At the PET-OMat-S (machine-learned potential) level, Cu₃PS₄ (I4̄2m) (remark: without LO-TO splitting) shows a top zone-centre optical mode of 442 cm-1. In the lab, Cu3PS4 (Pmn21) shows a highest zone-centre phonon of 539 cm⁻¹ (298 K, A' mode, IR and Raman).
According to optB88-vdW, K2TeCl4Br2 (I4/mmm) has a direction-averaged hole mass m_h (harmonic mean) of 1.363 m_e.
According to MS0, CoPt₇ intermetallic (Fm3̄m) (+2% biaxial strain parallel to (001)) has a spin polarization near the Fermi level of -33.89 %, a largest local spin magnetic moment μ_spin of 2.319 Bohr magnetons, a ΔE vs. the undeformed cell of 10.92 meV per atom and an average in-plane stress (tensile positive) of 6.069 GPa.
According to r²SCAN, wurtzite-stannite Cu2ZnGeS4 (Pmn21) (-1.6% uniaxial strain along [010]) has an atomic volume of 18.4 A^3/atom.
At the PBEsol level, FePt₂Ga intermetallic (I4/mmm) (uniaxial [001] strain of +1%) shows an atomic volume of 14.0 A^3/atom.
According to HSE06, Pd4Sn2BiSb (I-4m2) (on the lattice of Au4Sn2BiSb) has a computed band-gap energy of 0.00 eV.
According to HSE06, WCo7 (Fm-3m) (+2% biaxial strain in the (001) plane, other dimensions held) has a density of states within about 0.2 eV of the Fermi energy of 0.451 states/eV per atom, a spin polarization near the Fermi level of 59.46 % and a largest local spin magnetic moment μ_spin of 1.914 Bohr magnetons.
At the HSE12 level, TiTaNiGe₅ (titanium tantalum nickel germanide) (P4/mmm) shows a density of states within about 0.2 eV of the Fermi energy of 0.366 states/eV per atom.
At the r²SCAN level, ScNbRuIn intermetallic (P4mm) shows an E_form of -0.40 eV/atom.
According to optB88-vdW, BaPtSi (barium platinum silicide) (P2₁3) has a density of states within about 0.4 eV of the Fermi energy of 0.302 states/eV per atom.
At the r²SCAN level, MAX-phase Ta₂GaC (-2% biaxial strain parallel to (0001)) shows an atomic volume of 13.9 A^3/atom.
According to PET-OMat-S (machine-learned potential), Co₂Ag₂CuRh intermetallic (C2/m) has an atomic volume of 14.1 A^3/atom.